Simulation summary

We ran DFT-PBEsol on Al2PAs (R3m, #160) (+3% uniaxial strain along [0001]) and found that its energy relative to the unstrained structure is 8.000 meV atom⁻¹ and its tension-positive uniaxial stress is 4.000 GPa.
When Sb4Se3SI4 (Pm, #6) (-1% uniaxial strain along [100]) is calculated with DFT (LDA) (remark: doubtful: it includes the strain energy of another functional's geometry), the energy relative to the unstrained structure is -0.359 meV atom⁻¹.
We ran PET-OMat-S (machine-learned potential) on Al5Mo (P6_322, #182) (-1% uniaxial strain along [0001]) and found that its energy relative to the unstrained structure is 1.253 meV atom⁻¹ and its tension-positive uniaxial stress is -2.560 GPa.
We ran MEAM (force field) on CuCo5 (P-6m2, #187) (+1.5% biaxial strain in the (0001) plane) and found that its energy relative to the unstrained structure is 5.163 meV atom⁻¹ and its half-trace of the in-plane stress tensor (compression negative) is 4.756 GPa.